Simulation summary

PdNiGe₂ (100) (Pmn2₁), 5.3-Å-thick slab by DFT (PBEsol) => average nearest-neighbour interatomic distance 2.353 Å, film thickness (nucleus to nucleus) 3.543 Å, minimum interatomic distance 2.295 Å
SrLaPd₄As₄ (010) (C2/m), 8.6-Å-thick slab by DFT (PBEsol) => average nearest-neighbour interatomic distance 2.601 Å, film thickness (nucleus to nucleus) 6.920 Å, minimum interatomic distance 2.451 Å
CoCuSn₂ (112̄0) (P3̄m1), 7.9-Å-thick slab by DFT (PBEsol) => average nearest-neighbour interatomic distance 2.519 Å, film thickness (nucleus to nucleus) 5.957 Å, minimum interatomic distance 2.508 Å
TiAs (P63/mmc), (11-20) surface, 7.3 Å film by DFT (PBE) => average nearest-neighbour interatomic distance 2.501 Å, film thickness (nucleus to nucleus) 6.057 Å, minimum interatomic distance 2.454 Å